DFT results

crystal, space group, case, functional, remark, result, experiment
cuprous telluride, No. 14, -, r2SCAN+D3(BJ), -, formation energy 0.02 eV per atom, "Cu2Te (hexagonal, P6/mmm): formation enthalpy -41.8 kJ/mol (298 K)"
Cu2SiSe3, No. 9, "under biaxial strain of -2.4% in the (010) plane, other dimensions fixed", N12-SX, -, computed band gap 1.72 eV, -
Ba4Au2AsP, No. 10, -, DFT-PBEsol, -, bulk modulus 29 GPa, -
Pb6STe5, No. 12, -, DFT-r2SCAN, doubtful, mean electron effective mass 0.16 electron masses, -